DFT results

Calculations on the (100) surface of orthorhombic iridium monoboride (IrB) (Cmcm, #63) with the study of adsorption in HSE06 (starting from r²SCAN's structures) yield a HSE06-calculated hydrogen adsorption energy ΔE_H of -0.41 eV, a HSE06-calculated sulfur adsorption energy ΔE_S of -0.31 eV and a ΔΔE_ads(H − S) from HSE06 hybrid DFT of -0.10 eV.
With the study of adsorption in HSE06 (starting from r²SCAN's structures), we obtain for the (110) surface of tetragonal ordered Mg0.8Zn0.2O (I4/mmm, #139) (remark: at this coverage) a HSE06-calculated hydrogen adsorption energy ΔE_H of 1.49 eV.
Calculations on the (100) surface of orthorhombic MoZn3N4 (Pnma, #62) with the study of adsorption in HSE06 (starting from r²SCAN's structures) yield a HSE06-calculated hydrogen adsorption energy ΔE_H of 0.13 eV.
With the study of adsorption in HSE06 (starting from r²SCAN's structures), we obtain for the (010) surface of orthorhombic Zn2Au3Y (Cmmm, #65) a HSE06-calculated hydrogen adsorption energy ΔE_H of 0.00 eV, an energy of adsorption of CO from the Heyd–Scuseria–Ernzerhof (HSE06) functional of -0.23 eV and a HSE06-calculated ΔE_H* − ΔE_CO* of 0.23 eV.
With the study of adsorption in HSE06 (starting from r²SCAN's structures), we obtain for the (010) surface of orthorhombic Zr4N (Cmce, #64) a HSE06-calculated hydrogen adsorption energy ΔE_H of -1.14 eV, a HSE06-calculated nitrogen adsorption energy ΔE_N of -2.31 eV and a ΔΔE_ads(H − N) from HSE06 hybrid DFT of 1.18 eV.
Calculations on the (031) surface of monoclinic Sn12Au3Pd8Os (P2/m, #10) with the study of adsorption in HSE06 (starting from r²SCAN's structures) yield a HSE06-calculated hydrogen adsorption energy ΔE_H of -0.48 eV, a HSE06-calculated sulfur adsorption energy ΔE_S of -0.26 eV and a ΔΔE_ads(H − S) from HSE06 hybrid DFT of -0.22 eV.
Calculations on the (001) surface of tetragonal Pt4Ni2Si3 (I4/mmm, #139) with the study of adsorption in HSE06 (starting from r²SCAN's structures) yield a HSE06-calculated hydrogen adsorption energy ΔE_H of -0.43 eV, a HSE06-calculated sulfur adsorption energy ΔE_S of -0.28 eV and a ΔΔE_ads(H − S) from HSE06 hybrid DFT of -0.16 eV.
Calculations on the (24-1) surface of monoclinic Mo15N16 (Cm, #8) with the study of adsorption in HSE06 (starting from r²SCAN's structures) (remark: on one of two sides that nearly tie) yield a HSE06-calculated hydrogen adsorption energy ΔE_H of -0.94 eV.
With the study of adsorption in HSE06 (starting from r²SCAN's structures), we obtain for the (010) surface of orthorhombic Ti3C2N (Immm, #71) a HSE06-calculated hydrogen adsorption energy ΔE_H of -0.30 eV, a HSE06-calculated chlorine adsorption energy ΔE_Cl of -1.59 eV and a ΔΔE_ads(H − Cl) from HSE06 hybrid DFT of 1.29 eV.
Calculations on the (0001) surface of trigonal Ni9GeIr4Te25 (P3, #143) with the study of adsorption in HSE06 (starting from r²SCAN's structures) yield a HSE06-calculated hydrogen adsorption energy ΔE_H of -0.27 eV, a HSE06-calculated sulfur adsorption energy ΔE_S of -0.25 eV and a ΔΔE_ads(H − S) from HSE06 hybrid DFT of -0.01 eV.
With the study of adsorption in HSE06 (starting from r²SCAN's structures), we obtain for the (001) surface of monoclinic Cu8Ba3KS8 (Pm, #6) a HSE06-calculated hydrogen adsorption energy ΔE_H of 0.65 eV, an energy of adsorption of CH3 from the Heyd–Scuseria–Ernzerhof (HSE06) functional of 1.56 eV and a HSE06-calculated ΔE_H* − ΔE_CH3* of -0.91 eV.
With the study of adsorption in HSE06 (starting from r²SCAN's structures), we obtain for the (100) surface of triclinic Cs8Mo3O16As (P-1, #2) a HSE06-calculated hydrogen adsorption energy ΔE_H of -2.67 eV.